DFT results

Si, Fe at a substitutional site, charge +1, spin 3/2, about Cs symmetry, nucleus: Si with 4 Si at 2.36 to 2.38 Å, 3.8 Å from the atom with the most spin, mean of 2 alike | PBEsol on HSE06 geometries (remark: not fully relaxed; another electronic state than HSE06's; may be spin-contaminated; not a gapped ground state in this method; sensitive to the k-mesh; the isotropic part lacks core polarization) | Si-29 contact hyperfine constant: -3.79 MHz | anisotropic ²⁹Si hyperfine constant b (A∥ = a + 2b): -0.59 MHz